Computed values

[LAK on r2SCAN geometries] low-density a-InGaZnO₄ (ρ = 5.53 g/cm³), O atom (bonded to 1 In, 1 Ga and 1 Zn; to 2 In, 1 Ga and 1 Zn without the defect; 2.88 Å from the defect) at an O vacancy holding one H (charge -1; as H on metal; the missing O was bonded to 2 In, 1 Ga and 1 Zn; nearest metals Zn at 1.6 Å, In at 2.0 Å, In at 2.7 Å, Ga at 3.3 Å and Zn at 3.4 Å) (remark: such values missed their lab check; a learned potential made the glass; metals trap two of the electrons, and in HSE06 such forms are almost never as stable as charge +1; includes a lasting rearrangement of the glass; the sign means little, as η is near 1): quadrupole coupling C_Q of ¹⁷O = -5.24 MHz